crystal & symmetry & case & method & remark & result \\
\hline
GeO$_2$ on (001) germanium & - & interstitial H (charge -1; 0.1 Å into the amorphous GeO2 from the interface; nearest its centre are H at 0.0 Å, Ge at 1.5 Å and O at 2.2 Å) in a stack & PBEsol on HSE06 geometries & atoms' shifts narrowly missed their lab check; one small model of the interface; includes a wider rearrangement of the stack; atoms move off their sites & initial-state Ge 2p BE with the defect minus that without it, for one atom 1.5 Å from the defect center -0.58 eV; initial-state O 1s BE with the defect minus that without it, for one atom 2.2 Å from the defect center -1.02 eV; initial-state O 1s BE with the defect minus that without it, for one atom 2.5 Å from the defect center -0.72 eV; initial-state O 1s BE with the defect minus that without it, for one atom 2.7 Å from the defect center -0.29 eV; initial-state Ge 2p BE with the defect minus that without it, for one atom 3.1 Å from the defect center -0.63 eV; initial-state Ge 2p BE with the defect minus that without it, for one atom 3.2 Å from the defect center -0.30 eV \\
diffusion of the interstitial O along the (111) twin boundary in MnP-type NiSi & - & - & RPBE & not checked against measurements; some host atoms leave their sites in the lowest form & excess migration barrier over bulk for the easiest direction 1.34 eV; migration barrier in the easiest direction minus the bulk's, plus the segregation energy -0.42 eV \\
amorphous In-Zn oxide (In:Zn = 1:2) & - & In atom (bonded to 5 O; 3.57 Å from the defect) at an O vacancy holding one H (charge -1; as H on metal; the missing O was bonded to 2 In and 2 Zn; nearest metals Zn at 1.9 Å, In at 2.1 Å, Zn at 2.4 Å, In at 2.5 Å and Zn at 2.9 Å) & r2SCAN meta-GGA & not checked against measurements; a learned potential made the glass; it may ionize in a larger cell; metals trap two of the electrons, and in HSE06 such forms are almost never as stable as charge +1; includes a lasting rearrangement of the glass; without the cell's charged background, about 0.2 eV higher per unit of positive charge; with the core hole its sign may differ & initial-state In 1s binding energy relative to the average for indium in the defect-free film -0.14 eV; initial-state In 1s core-level binding energy shift relative to the same atom in the defect-free structure 0.08 eV \\
P on the Ni site at the CSL interface between Si-terminated NiSi$_2$(111) and Ta-terminated TaN(0001) in the WC structure & - & on the highest-compression Ni site, 1 solute per 0.88 nm², 7:12 surface-cell ratio, 10.9° in-plane rotation, TaN under -1% and -1% strain & r2SCAN meta-GGA & not checked against measurements; an idealized interface, with no sites tried inside the TaN & segregation energy relative to a substitutional site in bulk NiSi$_2$ (negative = favorable segregation) -0.34 eV \\
wurtzite ZnO & P63mc & Re on Zn's site, net spin 1 μB at charge +4 and 2 μB at charge +3 & HISS & an unsure charge correction; such barriers missed their lab check, and real ones can be far lower & Marcus barrier for conduction-band electron capture by the +4 charge state 0.94 eV; classical hole trapping barrier from configuration-coordinate potential energy curves, defect charge +3 before capture 0.15 eV; hole capture barrier from Marcus theory (initial charge state +3) 0.15 eV \\
monoclinic (P21/c) ZrO2 with C on 3.12% of the anion sites and compensating vacancies on 3.12% of the O sites & - & stress-free, Zr32C2O60 cell & DFT-LDA & - & mean static relative permittivity at constant strain 19.4; lowest principal low-frequency permittivity at constant strain, electronic plus ionic 17.2; intermediate principal low-frequency dielectric constant at constant strain, ionic plus electronic 20.3; largest principal static dielectric constant at fixed strain 20.7 \\
otherwise H-covered Si(001)-2×1 & - & band of the umbrella of GeH3 bonded to Ge (one mode per cell) at the reacting site after the step Ge2H6(g) → Ge2H5* + H* (at the two atoms of one dimer (bare Si and bare Ge)), 2.4 nm² cell & rev-vdW-DF2 & the product may have lower forms & band position (harmonic approximation) 758 cm⁻¹ \\
cubic boron arsenide & F$\bar{4}$3m & As$_{\mathrm{B}}$ defect, total spin moment of 0 μB in the +2 charge state and 1 μB in the +1 charge state & HSE06 hybrid DFT & such values missed their lab check & FWHM at 0 K of the luminescence from electron capture by a centre of charge +2 0.11 eV; full width at half maximum of the emission band at 0 K for hole capture at charge +1 0.12 eV \\
initially clean Al(110) surface with F at a coverage of 1.1 × 10¹⁴ cm⁻² & - & recoil ejection of AlF from the surface, 0.90 nm² cell, 0 K, initial velocity along the outward normal given to the whole AlF unit, which is anchored by 7 Al-Al bonds and whose Al sits 1.68 Å below the top atom & r2SCAN molecular dynamics & not checked against measurements & estimated outward kinetic energy of the ejected AlF after a recoil of 2.492 eV 0.01 eV; estimated outward kinetic energy of the ejected AlF after a recoil of 2.629 eV 0.15 eV; estimated outward kinetic energy of the ejected AlF after a recoil of 3.498 eV 1.05 eV \\
(110) face of tungsten with 0.5 monolayer of atomic oxygen in a (2×1) superstructure on threefold-coordinated hollow sites & - & reaction WF6 → WF5* + F* (dissociative adsorption), periodic surface cell, 1.13 nm² & rev-vdW-DF2//r2SCAN+rVV10 & r2SCAN+rVV10 missed its lab check on barriers; a structure isn't fully relaxed; the saddle covers only part of the step; the saddle may be that of another motion & E$_a$ from the adsorbed state 0.29 eV; ΔE‡ measured from the infinitely separated reactants -0.05 eV; activation energy of the reverse reaction 0.56 eV; overall reaction barrier, maximum energy rise from any state to a subsequent state 0.29 eV \\
orthorhombic zirconium disilicide (ZrSi$_2$) & Cmcm & unsupported nanowire of diameter 1.56 nm with its axis along [001], made, 42 atoms per unit cell, composition Zr$_{14}$Si$_{28}$ & PBEsol on rescaled r2SCAN geometries & partly reconstructed from the ideal cut & density of states at the Fermi level 0.556 states/(eV atom) \\
bixbyite indium oxide & - & Be$_{\mathrm{In}}$ defect, charge +1, spin 1, on the In site with 6 O at a mean 2.19 Å, about C1 symmetry, nucleus: In with 6 O at 2.14 to 2.32 Å, 2.24 Å from the atom with the most spin & PBEsol on HSE06 geometries & a lower, rearranged state exists & net spin within the atom's Voronoi cell -0.005 electrons \\